Simulation summary

[RPBE//rev-vdW-DF2] the reaction N2O* → N2* + O* on Ir(111) precovered with 1.9 (EtCp) per nm², 1.61 nm² cell (remark: no saddle was found on the path; the clean surface's cell may differ in width): shift in the gas-referenced energy maximum of the proposed path relative to the clean surface = 0.04 eV
[rev-vdW-DF2] the reaction Cu(hfac)(vtms)* → Cu(hfac)* + vtms* on Al-terminated θ-CuAl2(001) precovered with 5.5 C2H5 per nm², 1.83 nm² cell, hfac: hexafluoroacetylacetonate, vtms: vinyltrimethylsilane, SiC5H12 (remark: this method missed its lab check on clean surfaces' barriers; the surface itself rearranges; no saddle was found on the path; it binds differently on the clean surface; the clean surface's value is doubtful): shift in the gas-referenced energy maximum of the proposed path relative to the clean surface = 2.71 eV